First-principles data

1. Ni2Si (dinickel silicide) in Pnma, V_Ni–B complex, the lowest of the inequivalent Ni sites, B next to 8 Ni, one Si atom moved from its own site to a site of Ni: DFT (r2SCAN) vibrational energy ħω of B in the fixed host (lowest of three modes) 39 meV, vibrational energy ħω of B in the fixed host (middle of three modes) 46 meV, vibrational energy ħω of B in the fixed host (highest of three modes) 66 meV
2. Hf (hafnium) in P6_3/mmc, diffusion of interstitial B, at the highest saddle for diffusion in three dimensions, B next to 6 Hf: DFT (r2SCAN) vibrational energy ħω of B in the fixed host (lower of two modes across the path) 48 meV, vibrational energy ħω of B in the fixed host (higher of two modes across the path) 90 meV